Compound, Space group, Method, Remark, Result
ilmenite-type ZnGeO3, -, r2SCANh, without LO-TO splitting, highest Γ-point phonon frequency 727 cm^-1
PtGe2, Pnnm, "Ziman's formula (on r2SCAN's electron-phonon coupling, with PBEsol's spin-orbit correction)", -, (1/ρ)(dρ/dT) of the phonon-limited resistivity at 300 K in r2SCAN with any SOC correction 0.356 % per K